{"formula": "monoclinic HfO2", "sg": "P21/c", "case": "interstitial Ir, net spin 1 μB at charge +4 and 0 μB at charge +3", "xc": "HISS", "remark": "an unsure charge correction; such values missed their lab check", "emission FWHM at 0 K for electron capture in charge state +4 [eV]": 0.53}